Simulation summary

We ran r2SCAN on a neutral Co vacancy in MnCoPt6 in P4/mmm (32-atom cell, from the pure elements) (remark: not the ground state) and found that its defect formation energy is 1.07 eV.
When a neutral Zn vacancy (6-fold site) in CaZn2 in P63/mmc (36-atom cell, Zn-rich) is calculated with vdW-DF2 (remark: doubtful: it includes the strain energy of another functional's geometry), the defect formation energy is 1.62 eV.
We ran HSE06 on a neutral Mg-on-Zn antisite (next to 1 Se and 3 Te) in MgZn3SeTe3 in Cm (32-atom cell, from the pure elements) (remark: doubtful: it includes the strain energy of another functional's geometry) and found that its defect formation energy is -0.84 eV.
We ran MACE-MPA-0 (machine-learned potential) on a neutral Ba$_\text{i}$ center in AuBa$_2$Sr$_6$ in Fm$\bar{3}$m (36-site supercell, all Δμ = 0 relative to the elemental phases) and found that its defect formation energy is 1.68 eV.
We ran PBEsol on a neutral Sn$_\text{Ge}$ center in ordered Sn$_{0.5}$Ge$_{0.5}$Se$_2$ in P$\bar{4}$2c (24-site supercell, all Δμ = 0 relative to the elemental phases) and found that its defect formation energy is -0.06 eV.
We ran AM05 on a neutral Va$_\text{Os}$ center in Ga$_2$Os in Fddd (Ga-rich limit, 36-atom supercell) (remark: doubtful: it includes the strain energy of another functional's geometry) and found that its defect formation energy is 1.25 eV.
When a neutral Pd vacancy (site 3 of 3) in Mg6Pd5Sn in C2/m (24-atom cell, from the pure elements) is calculated with PBEsol, the defect formation energy is 1.42 eV.
When a neutral Va$_\text{In}$ center in InRu$_3$Ta$_2$ in P4/mmm (24-site supercell, all Δμ = 0 relative to the elemental phases) is calculated with PBEsol, the defect formation energy is 1.45 eV.